- second transition state in the aqueous oxidation of the Si-H bond of Si(SiH3)2(OH)-H (a cluster model of silicon) by H2O2, 3 further explicit waters, etchant at 1 mol/L, multistep oxidation; at this point: H-O forms, Si-H breaks, O-O breaks and H transfer: ωB97M-V/SMD//B3LYP-D4 Si–H(leaving group) Wiberg bond index 0.56, intrinsic atomic orbital (IAO) charge on the Si center 0.85 e, q_IAO(leaving H) -0.19 e